With PBE+D3(BJ), we obtain for ordered W0.25Mo0.75S2 [Pm] a volume per atom of 17.5 Å3/atom.
With PBEsol, we obtain for Mg6S3SeTe2 [P3m1] a volume per atom of 26.4 Å3/atom.